## clean AlN(101̄0) slab, C atom (bonded to 3 H and C) of intact adsorbed EtSH, areal coverage of 1.08 per square nanometer
r2SCAN ΔSCF on r2SCAN+rVV10 geometries results
remark: its lab check passed, but had no case like this; at best metastable, as a reacted form is lower
C 1s core-electron binding energy (CEBE) from the adsorbate-free substrate's vacuum level on a scale anchored to one measured line: 290.48 eV

## slab model of the tetragonal HfO₂ (001) surface (P42/nmc, free-standing, 4 cation layers), indexed to lattice parameters 3.6, 3.6 and 5.2 Å, clean slab with relaxed in-plane lattice vectors, areas of the bulk-truncated slab
LDA on r2SCAN+rVV10 geometries results
remark: not checked against measurements; the film left that phase as it relaxed, and what it became depends on the search
surface excess energy per unit area relative to the parent crystal, averaged over both sides: 1.157 J/m^2
ΔE_tot w.r.t. the bulk P21/c phase: 573.4 meV per cation
size of the vacuum-level shift from one face to the other: 0.00 eV

## Si-terminated MoSi₂(101̄1) slab (hexagonal bulk structure) with N₂ adsorbed
RPBE//rev-vdW-DF2 results
remark: the same calculation in rev-vdW-DF2 missed its lab check; the surface itself rearranges
adsorption energy (negative values indicate binding): 0.52 eV
formation energy (reference species: NH₃(g), H₂(g)): 2.13 eV

## amorphous SiO2 with 4.1 Si-CH3 per nm², etch step (*O)3Si(CH3) + HF(g) + NH3(g) → (*O)2SiF(CH3) + *OH + NH3(g) (HF breaking the Si-O back bond, with NH3 as the proton's relay), at the Si that starts bonded to O at 1.61, O at 1.64, O at 1.66 and C at 1.84 Å, whose 1.66 Å bond breaks, 1.45 nm² cell
HSE06-D3(BJ)//r2SCAN+rVV10 with a ωB97M-V cluster correction results
remark: r2SCAN+rVV10 missed its lab check on barriers; a better way to the gas may need less; may include the release of crowding strain; one patch of a glass that a learned potential made; one site of one small amorphous model
overall Ea (max. rise from any state to a later one, incl. desorption): 0.70 eV

## otherwise H-covered Si(001)-2×1 with rebonded SB steps, reaction Si2H6(g) → SiH3* + SiH3* (dissociative adsorption) at the two atoms of the upper terrace's last dimer (bare Si and bare Si), 4.73 nm² cell
transition-state theory on HSE06-D3(BJ)//r2SCAN+rVV10 with a ωB97M-V cluster correction results
remark: r2SCAN+rVV10 missed its lab check on barriers
log10 of the rate in s⁻¹ per unoccupied site for gas-phase reactant at 1 Torr crossing the barrier at 400 °C: -0.4
log10 of the rate in s⁻¹ per unoccupied site for gas-phase reactant at 1 Torr crossing the barrier at 600 °C: 0.1
log10 of the rate in s⁻¹ per unoccupied site for gas-phase reactant at 1 Torr crossing the barrier at 800 °C: 0.5
log10 of the rate in s⁻¹ per unoccupied site for gas-phase reactant at 1 Torr crossing the barrier at 1000 °C: 0.7
log10(k/s⁻¹) from the adsorbed state at 400 °C: 7.6
log10(k/s⁻¹) from the adsorbed state at 600 °C: 8.7

## ruthenium in #194, Mo impurity on the (0001) surface, (011̄9) vicinal, no reconstruction, terraces averaging 10.5 Å in width separated by alternating A- and B-type steps, for the close-packed A-step with a square microfacet, coverage of one Mo per 8.1 Å of step, with respect to Mo replacing a first-layer Ru atom in the middle of the terrace
DFT (PBEsol) results
remark: not checked against measurements
site energy for substitution of a step-edge Ru atom: 0.06 eV
E_site (solute replacing top-layer Ru at the step foot): -0.16 eV
relative energy of the step-bound adatom configuration (additional Ru atom taken at the bulk energy per atom): 0.26 eV
E_site (solute adatom on the terrace, μ_Ru = E_bulk per atom): 1.53 eV

## amorphous 1:1:2 indium-gallium-zinc oxide, Ga atom (neighbours O at 1.85, 1.88, 1.95, 1.96 and 2.01 Å; nearest metal Zn at 2.80 Å), defect-free quenched configuration #1
LAK ΔSCF on r2SCAN geometries results
remark: not checked against measurements; a learned potential made the glass
ΔEB(Ga 2p) with respect to the pristine-film Ga average: -0.19 eV

## Dy₂O₃ in Ia-3, B-for-Dy substitution, at the 8a Wyckoff position with 6 O nearest neighbours, average distance 2.28 Å
r2SCAN with HSE06 band edges + a polaron self-interaction correction results
ZPL position for electron capture by a center of charge +1: 4.14 eV
reorganisation energy λ for electron capture by a centre of charge +1: 1.10 eV
average vibrational quantum for electron capture by a centre of charge +1: 45 meV
lower-bound Huang-Rhys factor for capture of an electron by the defect with charge +1: 24.3
classical electron capture barrier ΔEb (initial charge +1): 2.11 eV
FWHM at 300 K of the luminescence from electron capture by a centre of charge +1: 0.62 eV

## clean amorphous InGaZnO₄, O atom (in ClMoO2; bonded to Mo, and to Ga of the surface) of reacted MoO2Cl2 (split into ClMoO2 (on Ga and O) and Cl (on Zn)), areal coverage of 0.86 per square nanometer
PBEsol ΔSCF on r2SCAN+rVV10 geometries results
remark: its lab check passed, but had no case like this; one small patch, and a learned potential made the glass; other products may be lower
O 1s core-electron binding energy (CEBE) from the adsorbate-free substrate's vacuum level on a scale anchored to one measured line: 538.01 eV
binding energy offset of the oxygen 1s photoemission peak from the substrate's own peak: 1.92 eV

## surface reaction TiCl₄(ads) + SiI₃(ads) → TiCl₃(ads) + SiClI₃(ads) on Si-terminated C54 TiSi₂(111)
rev-vdW-DF2 results
remark: further bonds break past the saddle
Ti–Cl distance in the transition state, breaking bond: 2.66 Å
Cl-Si bond length in the transition state (forming bond): 2.48 Å
rigid-slab imaginary frequency at the first-order saddle point, given as a positive number: 37 cm⁻¹
net charge on the adsorbate at the saddle point (Bader partitioning): -0.93 e
E_ZPE(TS) − E_ZPE(IS): -0.01 eV

## adsorbate-free Rh(111), C atom (in C2H5; bonded to 2 H and C, and to 2 Rh of the surface; one of 2 alike) of reacted GaEt3 (split into C2H5Ga (on Rh) and 2 × C2H5 (on Rh)), areal coverage of 1.01 per square nanometer
r2SCAN+rVV10 results
remark: other products may be lower
smallest bond length d(C–H): 1.10 Å
C-H bond length (max): 1.16 Å
d(C–C): 1.52 Å
shortest C–Rh bond length to the surface: 2.10 Å
largest C(adsorbate)–Rh(surface) bond distance: 2.41 Å
Δz above the uppermost heavy atom of the adsorbate-free surface: 1.9 Å

## hydroxyl-terminated hexagonal La₂O₃(0001) with a surface OH density of 10.0 nm⁻², reaction OH* + EtSH → SEt* + H2O (surface group's replacement), slab model with a 1.20 nm² lateral cell
r2SCAN+rVV10 results
remark: the product isn't quite the equation's
zero-point energy correction to the reaction energy from the separated reactants to the separated products: 0.02 eV

## KHg2-type Al₂Sr, relaxed using the r2SCAN functional, a the shortest axis and b the longest
LAK results
ballistic-limit conductance per cross-sectional area, current crossing the (001) plane: 0.0904 ×10¹⁵ S/m²
ballistic-limit conductance per cross-sectional area, current crossing the (100) plane: 0.150 ×10¹⁵ S/m²
ballistic-limit conductance per cross-sectional area, current crossing the (010) plane: 0.0797 ×10¹⁵ S/m²
ballistic-limit conductance per cross-sectional area, current crossing the (110) plane: 0.138 ×10¹⁵ S/m²
ballistic-limit conductance per cross-sectional area, current crossing the (101) plane: 0.140 ×10¹⁵ S/m²
ballistic-limit conductance per cross-sectional area, current crossing the (011) plane: 0.0897 ×10¹⁵ S/m²

## Ga DB backed by three N atoms near the interface of Si₃N₄ with the polar faces of GaN, 0.6 Å into the GaN from interface 1, the Ga face, (0001), of GaN against Si3N4, total charge 0, reaction: Ga• + H2O → Ga-OH + H
r2SCAN+rVV10 results
remark: one path at one site in one model; the bonds that change differ from those named; the released atom ends up bonded, not free; not checked against measurements
saddle-point energy relative to the neutral dangling bond and H₂O at infinite separation: 0.38 eV

## F/NH-terminated amorphous Si₃N₄ (4.3 F nm⁻², 4.3 NH nm⁻²), reaction N-H* + MoF6 → N-MoF5* + HF, 10 Pa gas pressure, 1.16 nm² cell
transition-state theory on rev-vdW-DF2//r2SCAN+rVV10 results
remark: this method missed its lab check on sticking probabilities; its edge-sharing tetrahedra may be unusually reactive; one patch of a glass that a learned potential made; the slab has a lower form; with estimated vibrations
kB T² d ln k/dT for the reaction from the adsorbed state at 250 °C: 0.82 eV
log10 k_fwd (k_fwd in s⁻¹, adsorbed reactant) at 250 °C: 5.6
base-10 logarithm of the reverse rate coefficient in s⁻¹ at 250 °C: 4.2
log10 of the reactive uptake coefficient at 250 °C: -10.1

## gas-phase O-loss channel [AsO₂(OH)]⁺ → [AsO(OH)]⁺ + O
ωB97M-V//ωB97X-D3(BJ) results
remark: not checked against measurements; unsure, as CCSD(T) disagrees
0 K dissociation energy: 1.68 eV

## gallium phosphide in #216, Zr substituting for Ga at the (110) antiphase boundary, after in-plane sliding from the ideal configuration, defect charge +1, with respect to the same defect in the bulk
r2SCAN (VASP) results
remark: not checked against measurements; the reference site may not be converged
site energy at 0.9 Å from the fault center with 3 P and 1 Ga neighbors: 0.577 eV
site energy ΔE for 4-fold P coordination, 2.9 Å from the central plane of the planar defect: -0.138 eV
site energy ΔE for 4-fold P coordination, 4.9 Å from the central plane of the planar defect: -0.038 eV
site energy ΔE for 4-fold P coordination, 6.8 Å from the central plane of the planar defect: -0.033 eV

## TiN (100), bare, TiCl4 adsorbed on a full inhibitor layer of bis(dimethylamino)dimethylsilane (bound by SiMe2(NMe2)2 → SiC4H12N* + C2H6N*; 1.1 per nm²), less one molecule per cell,, 10 Pa gas pressure, 1.78 nm² cell
transition-state theory on optB88-vdW//r2SCAN+rVV10 results
remark: not checked against measurements; its electronic state is in doubt; with estimated vibrations
base-10 logarithm of the equilibrium fractional coverage of the intact adsorbate at 250 °C, without reactions: 0.0

## 4-layer stack of H-MoTe2 in AbA CaC AcA CaC stacking, registry given bottom first, anions in caps
r2SCAN+rVV10 results
remark: not checked against measurements
binding energy per interface between layers: 22.33 meV Å⁻²
potential step (top vacuum minus bottom vacuum): 51.7 mV
OOP 2D polarization (positive when pointing up): 0.458 pC/m

## the reaction Mo(PhMe)2(g) + 28/3 O3(g) → Mo(s) + 14 CO2(g) + 8 H2(g)
CCSD(T) with measured sublimation enthalpies results
reaction enthalpy at 298 K: -73.77 eV

## an isolated pair of neutral Cl and Rh atoms, lowest electronic state found, relative to the separate atoms
scalar-relativistic r2SCAN results
remark: not checked against measurements
E_int at R = 0.6 Å: 793.3 eV
E_int at R = 0.7 Å: 480.3 eV
E_int at R = 0.8 Å: 289.6 eV
E_int at R = 0.9 Å: 172.2 eV
E_int at R = 1 Å: 103.9 eV
E_int at R = 1.1 Å: 63.57 eV

## Cu₂O(100) with 5.6 bridging OH/nm² (model of native copper oxide), reaction O-H* + Ru(acac)2(CO)2 → O-Ru(acac)(CO)2* + Hacac (Ru(acac)2(CO)2 = bis(acetylacetonato)dicarbonylruthenium), 1.43 nm² of surface per supercell
optB88-vdW//r2SCAN+rVV10 results
remark: not checked against measurements
energy change of reaction from isolated reactants to adsorbed products: -0.92 eV
energy of the separated products relative to the separated reactants: 0.52 eV
desorption energy of the gaseous by-product: 1.43 eV

## titanium in #194, H–vacancy complex, H coordinated by 5 Ti
r2SCAN meta-GGA results
nearest H–Ti separation: 1.95 Å
d(H–nearest occupied ideal Ti site): 1.95 Å
shortest H–V_Ti distance: 2.2 Å

## polar orthorhombic (Pca21) ZrO2 with Sn on 18.8% of the cation sites, stress-free, one quasi-random Zr26Sn6O64 cell, uniform polarization reversal with the polar and spacer layers swapping roles
DFT (PBEsol) results
remark: not checked against measurements
energy barrier to polarisation reversal, ΔEb: 40.0 meV per formula unit
energy of the switched state relative to the initial state, with the dopant sites unchanged: -3.4 meV per formula unit
half of the polarisation reversal 2P_s along the c-axis: 44.6 μC cm⁻²

## gas-phase reaction Si(NMe2)(OiPr)3 → Si(OiPr)3 + NMe2
ωB97M-V//PBE0-D3(BJ) results
remark: not checked against measurements
BDE at 298 K: 440.9 kJ/mol
free energy change ΔG for the reaction at 298 K, 1 bar: 379 kJ/mol
free energy change ΔG for the reaction at 500 K, 1 bar: 336 kJ/mol
free energy change ΔG for the reaction at 700 K, 1 bar: 295 kJ/mol

## SiFI adsorbed on Si-terminated CoSi2(111)
rev-vdW-DF2 results
remark: this method missed its lab check
formation energy (gas-phase reference states: HF, SiH₄, HI, H₂): -2.76 eV

## clean RuAl(110) slab, surface Al atom (bonded to 6 Ru and 3 Al, and to 2 O and Ru of the adsorbate; 0.1 Å below the adsorbate-free surface's top heavy atom; one of 2 alike) beside intact adsorbed RuO4, areal coverage of 1.00 per square nanometer
PBEsol ΔSCF on r2SCAN+rVV10 geometries results
remark: its lab check passed, but had no case like this; partly dissociated, with a bond stretched by over 18%; at best metastable, as a reacted form is lower
binding energy offset of the aluminum 2p3/2 photoemission peak from the substrate's own peak: 0.93 eV

## aqueous cleavage of the Si-N bond of SiF3-NHSiH3 (a cluster model of silicon nitride) by water (helped by NH4⁺), associative attack at 1 molar etchant, with 3 more water molecules included explicitly
ωB97M-V/C-PCM//B3LYP-D4 results
remark: this method missed its lab check
Gibbs free energy of the reactant complex relative to the separated reactants at 25 °C: 33.4 kJ/mol
activation free energy from the separated reactants to the first transition state (Si–O bond formation) at 25 °C: 37.9 kJ/mol
Gibbs free energy of the first intermediate (adduct) relative to the separated reactants at 25 °C: 29.8 kJ/mol
ΔG(separated reactants → adduct Int2) at 25 °C: 45.3 kJ/mol
Gibbs energy ΔG at 25 °C of the third intermediate (an adduct) referenced to infinitely separated reactants: -4.5 kJ/mol
product-complex free energy at 25 °C, referenced to the free reactants: -36.7 kJ/mol

## iridium in #225, freestanding 2.31-nm-thick (100)-oriented thin film, 12 ML thick
PBEsol on rescaled r2SCAN geometries results
remark: not checked against measurements
energy ΔE above the bulk crystalline phase (T = 0 K): 0.252 eV per atom
excess energy per unit nominal surface area at 0 K: 3.29 J/m^2

## PtAl in P213, free-standing 0.84 nm thick (111) film, 12 atomic layers, unlike faces with the top one Pt-terminated and cut 0.87 Å above the next Al layer, 300 K, current along [1-21]
PBEsol on rescaled r2SCAN geometries results
remark: not checked against measurements
ballistic conductance per width G/W at -0.2 eV relative to the Fermi level: 3.80 G₀/nm
ballistic conductance per width G/W at -0.1 eV relative to the Fermi level: 3.55 G₀/nm
ballistic conductance per width G/W at +0.1 eV relative to the Fermi level: 2.15 G₀/nm
ballistic conductance per width G/W at +0.2 eV relative to the Fermi level: 2.45 G₀/nm

## carbon in #227, glide on (111) with slip vector 1/6[112̄], glide set, εxx = εyy = +2% with z along the slip-plane normal
r2SCAN meta-GGA results
remark: not checked against measurements
unstable SFE with out-of-plane relaxation only: 5238 mJ/m²
fractional slip displacement at the energy maximum, relaxed only along the plane normal: 0.5
ideal shear strength (atoms relaxed only normal to the slip plane): 121.82 GPa
generalised stacking fault energy at complete slip, with relaxation restricted to the normal direction: 410 mJ/m²

## alumina, Al primary knock-on atom (PKA), structure: corundum, PKA coordination: 6 O, cell: 190 atoms, temperature: 0 K, recoil angle to [0001]: ~3°, angle from head-on to a bonded neighbor: 46°, impact parameter: 0.1 Å (Al atom 2.6 Å ahead)
r2SCAN molecular dynamics results
remark: this method missed its lab check in oxides; from the kinematics of one head-on collision with a free atom
threshold Xe ion energy for any lasting displacement damage: 46.0 eV
E_min of electrons to transfer Ed (any surviving defect): 256 keV